Simulation summary

| compound | symmetry | system | functional | formation enthalpy [eV] |
|---|---|---|---|---|
| Ag7Te3Se | Cm, #8 | neutral Te-on-Ag antisite (site 2 of 5), 33-atom supercell, referenced to the pure elements | PBEsol | 0.9 |
| HfZr3P4 | P3m1, #156 | neutral P vacancy (site 4 of 4), 32-atom supercell, referenced to the pure elements | r2SCAN | 4.2 |